DFT results

Within rSCAN, the gallium aluminum nitride GaAl4N5 [I-4] (remark: doubtful: it includes the strain energy of another functional's geometry) is found to have a ΔEf of -1.49 eV per atom.